Computed values

[r²SCAN] Cu₃Ag₂Al₄ (No. 44): mean Ag–neighbor distance (12 nearest neighbors) = 2.733 Å
[r²SCAN] Co₂Cu₄AgAl (No. 25): mean Ag–neighbor distance (12 nearest neighbors) = 2.690 Å
[r²SCAN] Ag₉Cu (No. 10): mean Ag–neighbor distance (12 nearest neighbors) = 2.880 Å
[r²SCAN] Ag2Au3Sn (C2): mean Ag–neighbor distance (12 nearest neighbors) = 2.962 Å, mean Au–neighbor distance (12 nearest neighbors) = 2.963 Å
[r²SCAN] Cu₄Ag₂Al₉ (No. 5): mean Ag–neighbor distance (12 nearest neighbors) = 2.755 Å, mean Cu–neighbor distance (12 nearest neighbors) = 2.720 Å
[r²SCAN] Ag₄Au₅Cu (No. 10): mean Ag–neighbor distance (12 nearest neighbors) = 2.901 Å, mean Au–neighbor distance (12 nearest neighbors) = 2.883 Å
[PBEsol] Co2Cu3AgAl4 (Amm2): mean Ag–neighbor distance (12 nearest neighbors) = 2.673 Å
[r²SCAN] Co₂AgNi₆Cu₆ (No. 42): mean Ag–neighbor distance (12 nearest neighbors) = 2.615 Å
[PBEsol] Au₉Cu₂Ag (No. 65): mean Ag–neighbor distance (12 nearest neighbors) = 2.797 Å
[r²SCAN] Pt6CuAgZn (Fmm2): mean Ag–neighbor distance (12 nearest neighbors) = 2.760 Å
[PBEsol] Al₄Co₄Ni₄Cu₃Ag (No. 71): mean Ag–neighbor distance (12 nearest neighbors) = 2.591 Å
[r²SCAN] Ag₃Au₃In₂ (No. 5): mean Ag–neighbor distance (12 nearest neighbors) = 2.963 Å, mean Au–neighbor distance (12 nearest neighbors) = 2.963 Å
[PBEsol] MnAg₃Pt₅ (No. 44): mean Ag–neighbor distance (12 nearest neighbors) = 2.790 Å
[PBEsol] AgAuCu₁₂Ga₂ (No. 44): mean Ag–neighbor distance (12 nearest neighbors) = 2.615 Å
[r²SCAN] PtZn₇Ag (No. 42): mean Ag–neighbor distance (12 nearest neighbors) = 2.763 Å
[PBEsol] Ta₂Pd₄Ag₃ (No. 12): mean Ag–neighbor distance (12 nearest neighbors) = 2.809 Å
[r²SCAN] Rh4CuAg4 (Imm2): mean Ag–neighbor distance (12 nearest neighbors) = 2.783 Å
[r²SCAN] IrNiAg₅ (No. 8): mean Ag–neighbor distance (12 nearest neighbors) = 2.823 Å
[r²SCAN] PtCdAg₃ (No. 8): mean Ag–neighbor distance (12 nearest neighbors) = 2.900 Å, mean Cd–neighbor distance (12 nearest neighbors) = 2.903 Å